Computed values

bixbyite In2O3, Zn–N defect pair (Zn_In–N_O), charge -1, spin 1/2, on the In site with 6 O at a mean 2.19 Å, about C1 symmetry, nucleus: In with 5 O at 2.15 to 2.28 Å and 1 N at 2.16 Å, 2.16 Å from the atom with the most spin; r2SCAN on HSE06 geometries (remark: the isotropic part lacks core polarization); isotropic ¹¹⁵In hyperfine coupling a: -193 MHz; axial ¹¹⁵In hyperfine coupling b (A∥ = a + 2b): -4.20 MHz
InP, vacancy–S defect pair (V_In–S_P), charge 0, spin 1, about Cs symmetry, nucleus: In with 4 P at 2.54 to 2.56 Å, 2.55 Å from the atom with the most spin, mean of 2 alike; DD-PBE0 on HSE06 geometries (remark: the ground state is unsure; the isotropic part lacks core polarization); isotropic ¹¹⁵In hyperfine coupling a: -49.3 MHz; axial ¹¹⁵In hyperfine coupling b (A∥ = a + 2b): -1.07 MHz